Calculated properties

With r2SCAN+rVV10, we obtain for the reaction Zr-O + NH3 → Zr-NH2 + H-O of one molecule with one Zr-O bond in amorphous ZrSiO4 (at one 2.19 Å bond picked as typical, with the attacked Zr bonded to 7 O, and the leaving O to 1 Si and 2 Zr at angles of 102° and 105° to the bond, at the transition state) (remark: a learned potential made the glass; other bonds change too; leaves out any barrier to the bond's final parting) a magnitude of the imaginary frequency with all other glass atoms fixed of 654 cm^-1, a distance between the attacked Zr and the leaving O of 2.42 Å, a distance between the attacked Zr and the N of the molecule of 2.39 Å, a N–H distance (N from the molecule, H the transferred atom) of 1.48 Å and a distance between the leaving O and the transferred H of 1.09 Å.
With r2SCAN+rVV10, we obtain for the reaction Si-CH3 + HBr → Si-Br + CH4 of one molecule with one Si-CH3 bond in amorphous carbon-doped silicon oxide (SiCOH) with a methyl/Si molar ratio of one third (represented by Si30C10O55H30) (at one 1.84 Å bond picked for a low transition state, with the attacked Si bonded to 3 O and 1 C, and the leaving C to 3 H and 1 Si at angles of 111°, 111° and 111° to the bond, at the transition state) (remark: the glass is a bond-switching model) a magnitude of the imaginary frequency with all other glass atoms fixed of 181 cm^-1, a distance between the attacked Si and the leaving C of 2.31 Å, a distance between the attacked Si and the Br of the molecule of 3.01 Å, a Br–H distance (Br from the molecule, H the transferred atom) of 2.15 Å and a distance between the leaving C and the transferred H of 1.18 Å.
Calculations on the reaction Ge-Se + NH3 → Ge-NH2 + H-Se of one molecule with one Ge-Se bond in GeSe2 in the amorphous state (at one 2.4 Å bond picked for a low product, with the attacked Ge bonded to 4 Se, and the leaving Se to 1 Se and 1 Ge at an angle of 108° to the bond, at the transition state) with r2SCAN+rVV10 (remark: a learned potential made the glass; the highest of 2 saddles; a higher saddle may lie on the way) yield a magnitude of the imaginary frequency with all other glass atoms fixed of 34 cm^-1, a distance between the attacked Ge and the leaving Se of 3.20 Å, a distance between the attacked Ge and the N of the molecule of 2.01 Å, a N–H distance (N from the molecule, H the transferred atom) of 1.03 Å and a distance between the leaving Se and the transferred H of 2.86 Å.
With r2SCAN+rVV10, we obtain for the reaction Si-OH + H2S → Si-SH + H2O of one molecule with one Si-OH bond in SiO2 (amorphous, Si:OH = 6:1, model formula Si36O75H6) (at one 1.62 Å bond picked for a low product, with the attacked Si bonded to 4 O, and the leaving O to 1 H and 1 Si at an angle of 118° to the bond, at the transition state) (remark: the glass is a bond-switching model) a magnitude of the imaginary frequency with all other glass atoms fixed of 424 cm^-1, a distance between the attacked Si and the leaving O of 1.77 Å, a distance between the attacked Si and the S of the molecule of 2.58 Å, a S–H distance (S from the molecule, H the transferred atom) of 1.77 Å and a distance between the leaving O and the transferred H of 1.10 Å.
Calculations on the reaction Si-N + HCl → Si-Cl + H-N of one molecule with one Si-N bond in Si2N2O in the amorphous state (at one 1.76 Å bond picked as typical, with the attacked Si bonded to 1 O and 3 N, and the leaving N to 3 Si at angles of 134° and 139° to the bond, at the transition state) with r2SCAN+rVV10 (remark: a learned potential made the glass) yield a magnitude of the imaginary frequency with all other glass atoms fixed of 737 cm^-1, a distance between the attacked Si and the leaving N of 1.91 Å, a distance between the attacked Si and the Cl of the molecule of 2.57 Å, a Cl–H distance (Cl from the molecule, H the transferred atom) of 1.46 Å and a distance between the leaving N and the transferred H of 1.47 Å.
Calculations on the reaction Si-O + H2 → Si-H + H-O of one molecule with one Si-O bond in amorphous Hf2Si2O5N2 (at one 1.59 Å bond picked as typical, with the attacked Si bonded to 2 O and 2 N, and the leaving O to 1 Si and 1 Hf at an angle of 171° to the bond, at the transition state) with r2SCAN+rVV10 (remark: a learned potential made the glass; other bonds change too; the attacked bond doesn't fully break) yield a magnitude of the imaginary frequency with all other glass atoms fixed of 356 cm^-1, a distance between the attacked Si and the leaving O of 1.73 Å, a d(Si–H) between the attacked atom and the attacking atom from the molecule of 1.71 Å, a H(attacking)–H(transferred) distance of 1.27 Å and a distance between the leaving O and the transferred H of 1.07 Å.
With r2SCAN+rVV10, we obtain for the reaction Ge-Ge + NH3 → Ge-NH2 + H-Ge of one molecule with one Ge-Ge bond in GeSe in the amorphous state (at one 2.47 Å bond picked as typical, with the attacked Ge bonded to 2 Se and 2 Ge, and the leaving Ge to 2 Se and 2 Ge at angles of 91°, 102° and 151° to the bond, at the transition state) (remark: a learned potential made the glass) a magnitude of the imaginary frequency with all other glass atoms fixed of 679 cm^-1, a distance d between the Ge at the site of attack and the leaving Ge of 3.59 Å, a distance between the attacked Ge and the N of the molecule of 1.88 Å, a N–H distance (N from the molecule, H the transferred atom) of 1.55 Å and a distance between the leaving Ge and the transferred H of 1.61 Å.
Calculations on the reaction Si-O + H2 → Si-H + H-O of one molecule with one Si-O bond in Zn2SiO4 in the amorphous state (at one 1.65 Å bond picked for a low product, with the attacked Si bonded to 4 O, and the leaving O to 1 Si and 2 Zn at angles of 91° and 111° to the bond, at the transition state) with r2SCAN+rVV10 (remark: a learned potential made the glass; other bonds change too; reducing the cations instead may be far more favourable) yield a magnitude of the imaginary frequency with all other glass atoms fixed of 506 cm^-1, a distance between the attacked Si and the leaving O of 1.80 Å, a d(Si–H) between the attacked atom and the attacking atom from the molecule of 2.16 Å, a H(attacking)–H(transferred) distance of 1.15 Å and a distance between the leaving O and the transferred H of 1.08 Å.